First-principles data

At the r2SCAN on HSE06 geometries level, Sc on Hf's site in HfO2 [Pca21] (charge 0, spin 1/2, about C1 symmetry, nucleus: O with 3 Hf at 2.10 to 2.19 Å and 1 Sc at 2.31 Å, 2.77 Å from the atom with the most spin) (remark: a lower, rearranged state exists; the electron may be partly the host's own; in a test radical the isotropic part was over 25% off the all-electron value) shows an isotropic ¹⁷O hyperfine coupling a of -3.84 MHz and an axial ¹⁷O hyperfine coupling b (A∥ = a + 2b) of -4.27 MHz. According to r2SCAN on HSE06 geometries, vanadium incorporated on the zirconium sublattice in monoclinic ZrO2 (charge +2, spin 1/2, about C1 symmetry, nucleus: O with 1 V at 1.85 Å and 3 Zr at 2.32 to 2.89 Å, 2.42 Å from the atom with the most spin) (remark: a lower, rearranged state exists; in a test radical the isotropic part was over 25% off the all-electron value) has an isotropic ¹⁷O hyperfine coupling a of -27.6 MHz and an axial ¹⁷O hyperfine coupling b (A∥ = a + 2b) of -20.3 MHz.